Calculated properties

crystal & space group & theory & remark & result \\
\hline
Ca8In3 & P-1 & r2SCAN+rVV10 & the magnetic order is undecided & largest site-resolved magnetic moment 0.10 μ_B; saturation magnetization 0.02 T; absolute spin polarisation at the Fermi level 42 % \\
Ta3Co5 & R-3m & r²SCAN & - & largest site-resolved magnetic moment 1.62 μ_B; saturation magnetization 0.88 T; absolute spin polarisation at the Fermi level 18 %; ferromagnetic stabilization energy relative to the lowest competing magnetic order 12 meV per magnetic atom \\